Computed values

[r2SCAN] diamond cubic Si (Fd-3m), Ge on Si's site next to Te on Si's site, net spin 1 μB at charge +1 and 0 μB at charge 0 (remark: depends on the cell's size; such barriers missed their lab check, and real ones can be far lower): non-radiative electron-capture barrier by Marcus theory, starting from charge state +1 = 0.16 eV
[DD-r2SCAN] alpha-quartz O2Si (P3221, No. 154), pair made of a vacant silicon site and phosphorus substituting for silicon, N↑ − N↓ equivalent to 1 μB at q = 0 and 0 μB at q = -1, higher-lying local minimum at q = -1 (remark: the carrier moves to other atoms on the way, and a lower barrier may exist; one vibration describes it poorly; such barriers missed their lab check, and real ones can be far lower): Marcus barrier for hole capture in charge state -1 = 1.72 eV
[DD-r2SCAN] 3C-GaP, vacant gallium site, M_tot = 3 μ_B at q = 0, M_tot = 2 μ_B at q = -1 (remark: the spin is unsure; such barriers missed their lab check, and real ones can be far lower): non-radiative electron-capture barrier by Marcus theory, starting from charge state 0 = 2.20 eV, Marcus barrier for hole capture in charge state -1 = 0.09 eV
[HISS] monoclinic Ga2O3, pair made of a vacant gallium site and nitrogen substituting for oxygen, Ga site with 4 O neighbours at a mean 1.84 Å and O site with 3 Ga neighbours at a mean 1.87 Å, magnetic moment 0 μ_B at q = -2 and 1 μ_B at q = -3 (remark: one charge is never the lowest (negative U); a lower electronic state was found; the pair isn't bound at some charges; other motions may carry the capture; one vibration describes it poorly; the host also self-traps holes; from an extrapolated curve; such barriers missed their lab check, and real ones can be far lower): Marcus barrier for hole capture in charge state -3 = 0.00 eV
[DD-r2SCAN] 2H-AlN, tungsten substituting for aluminum, M_tot = 2 μ_B at q = +1, M_tot = 3 μ_B at q = 0 (remark: the spin is unsure; the carrier changes its orbital on the way; such barriers missed their lab check, and real ones can be far lower): non-radiative electron-capture barrier by Marcus theory, starting from charge state +1 = 0.29 eV
[r2SCAN] m-HfO2, pair made of a hydrogen interstitial and calcium substituting for hafnium, N↑ − N↓ equivalent to 1 μB at q = -2 and 0 μB at q = -3, higher-lying local minimum at q = -2 (remark: one charge is never the lowest (negative U); the pair isn't bound at some charges; the host also self-traps holes; such barriers missed their lab check, and real ones can be far lower): Marcus barrier for hole capture in charge state -3 = 0.03 eV
[HSE06] zinc-blende AsGa, sodium substituting for gallium, M_tot = 1 μ_B at q = -1, M_tot = 0 μ_B at q = -2 (remark: other motions may carry the capture; from an extrapolated curve; such barriers missed their lab check, and real ones can be far lower): non-radiative electron-capture barrier by Marcus theory, starting from charge state -1 = 0.34 eV
[HISS] beta-N4Si3, pair made of antisite silicon on the nitrogen sublattice and boron substituting for silicon, on N bonded to 3 Si at 1.73 Å on average, magnetization 0 μB per cell at charge 0 and 1 μB per cell at charge -1 (remark: the same atoms are lower as another defect; one charge is never the lowest (negative U); other motions may carry the capture; such barriers missed their lab check, and real ones can be far lower): Marcus barrier for hole capture in charge state -1 = 2.09 eV
[HISS] hexagonal GaN, pair made of lithium substituting for gallium and germanium substituting for gallium, M_tot = 2 μ_B at q = +1, M_tot = 1 μ_B at q = 0 (remark: such barriers missed their lab check, and real ones can be far lower): non-radiative electron-capture barrier by Marcus theory, starting from charge state +1 = 1.89 eV, height of the crossing point above the initial-state minimum in the configuration coordinate diagram, hole capture at q = 0 = 0.01 eV, Marcus barrier for hole capture in charge state 0 = 0.01 eV
[DD-r2SCAN] alpha-quartz GeO2 (P3121), N on O's site, net spin 2 μB at charge +1 and 1 μB at charge 0 (remark: the same atoms are lower as another defect; such barriers missed their lab check, and real ones can be far lower): non-radiative electron-capture barrier by Marcus theory, starting from charge state +1 = 1.72 eV, Marcus barrier for hole capture in charge state 0 = 0.15 eV
[HISS] HfZrO4 (Pc), Cr on Hf's site, net spin 3 μB at charge -1 and 4 μB at charge -2 (remark: such barriers missed their lab check, and real ones can be far lower): non-radiative electron-capture barrier by Marcus theory, starting from charge state -1 = 0.01 eV
[HISS] MgO (Fm-3m, No. 225), nickel substituting for magnesium, M_tot = 1 μ_B at q = +1, M_tot = 2 μ_B at q = 0 (remark: the carrier changes its orbital on the way; such barriers missed their lab check, and real ones can be far lower): Marcus barrier for hole capture in charge state 0 = 0.02 eV